Calculated properties

Mg3Pt5 (Cmmm) by r2SCAN => Pt 5d partial density of states at the Fermi level per eV per Pt atom 0.50
RuTa4S8 (P63/mmc) by r2SCAN => Ru 4d partial density of states at the Fermi level per eV per Ru atom 0.38, Ta 5d partial density of states at the Fermi level per eV per Ta atom 0.37, S 3p partial density of states at the Fermi level per eV per S atom 0.071
Sr3Zn2Ga9 (Immm) by r2SCAN => Sr 4d partial density of states at the Fermi level per eV per Sr atom 0.36, Zn 3d partial density of states at the Fermi level per eV per Zn atom 0.010, Ga 4s partial density of states at the Fermi level per eV per Ga atom 0.066, Ga 4p partial density of states at the Fermi level per eV per Ga atom 0.25
Ba2AgSn7 (P-4m2) by r2SCAN => Ba 5d partial density of states at the Fermi level per eV per Ba atom 0.24, Ag 4d partial density of states at the Fermi level per eV per Ag atom 0.055, Sn 5s partial density of states at the Fermi level per eV per Sn atom 0.077, Sn 5p partial density of states at the Fermi level per eV per Sn atom 0.34